First-principles data

[r²SCAN+rVV10] pristine NiSi(010) in the Pnma setting with b as the smallest lattice parameter, surface Ni atom (bonded to H and 5 Si, and to Si of the adsorbate; 0.2 Å above the adsorbate-free surface's top heavy atom) beside intact adsorbed SiH2(NMe2)2, adsorption density 0.89 nm⁻² (remark: the thin slab distorts; the surface is metastable, as it has a lower form): length of the Ni–H bond = 1.60 Å, length of the shortest nickel–silicon bond = 2.37 Å, distance from Ni to its farthest bonded Si neighbor = 2.61 Å, Ni–Si bond length to the adsorbate = 2.28 Å
[r²SCAN+rVV10] clean NiAl(110), surface Ni atom (bonded to H, 6 Al and 4 Ni, and to Si of the adsorbate; level with the adsorbate-free surface's top heavy atom; one of 2 alike) beside intact adsorbed SiH4, adsorption density 1.08 nm⁻² (remark: partly dissociated, with a bond stretched by over 18%): length of the Ni–H bond = 1.54 Å, length of the shortest nickel–aluminum bond = 2.52 Å, distance from Ni to its farthest bonded Al neighbor = 2.55 Å, lower end of the Ni–Ni bond-length range = 2.81 Å, max. Ni-Ni bond distance = 2.93 Å, Ni–Si bond length to the adsorbate = 2.30 Å